crystal  space group  system  method  remark  result
Er2Ti2O5S2  I4/mmm  -  Boltzmann equation in r2SCAN  -  share of the lattice thermal conductivity that is tunnelling between modes at 300 K by the Boltzmann equation in r2SCAN 7.37 %; ratio of the best direction's lattice thermal conductivity to the worst's at 300 K by the Boltzmann equation in r2SCAN 2.18; lattice thermal conductivity in its worst direction at 300 K by the Boltzmann equation in r2SCAN 3.51 W/(m K); mean width of the phonons, as a share of their frequency, in r2SCAN at 300 K 3.0 %; mean lattice thermal conductivity in r2SCAN at 300 K 6.26 W/(m K)
orthorhombic Bi$_{2}$Pd$_{3}$  No. 72  -  r²SCAN  -  energy of formation -0.26 eV/atom
tetragonal TaTiN  No. 129  -  r2SCAN, for the best-conducting or the mean polarisation  above a zero of ε1 at 2.51 eV that is too damped to count  energy of the lowest plasmon for the best-conducting or the mean polarisation 14.57 eV
orthorhombic Cd$_{2}$MgTe$_{3}$  No. 44  -  HSE06  -  computed band gap 2.13 eV
tetragonal GaHg$_{2}$AgS$_{4}$  No. 121  -  r2SCAN+rVV10  -  volume 23.4 Å³/atom
tetragonal SnCdRb$_{2}$Te$_{4}$  No. 121  gap: G0W0  r2SCAN with the gap of G₀W₀@r2SCAN, with independent particles  -  highest principal long-wave refractive index 2.60; energy of the single oscillator that stands for its dispersion 4.9 eV
monoclinic K$_{2}$DyCO$_{7}$P  No. 11  (012) face  r²SCAN  -  surface energy 0.44 J/m2
SiPN3  P21  temperature: 300  Boltzmann equation in PET-MAD, on a structure that the potential relaxed and DFT didn't  -  mean lattice thermal conductivity at 300 K by the Boltzmann equation in a learned potential 94.31 W/(m K); lattice thermal conductivity in its best direction at 300 K by the Boltzmann equation in a learned potential 103.99 W/(m K); lattice thermal conductivity in its worst direction at 300 K by the Boltzmann equation in a learned potential 83.66 W/(m K); ratio of the best direction's lattice thermal conductivity to the worst's at 300 K by the Boltzmann equation in a learned potential 1.24; mean lattice thermal conductivity with one isotope of each element at 300 K by the Boltzmann equation in a learned potential 95.01 W/(m K); mean width of the phonons, as a share of their frequency, at 300 K by the Boltzmann equation in a learned potential 0.37 %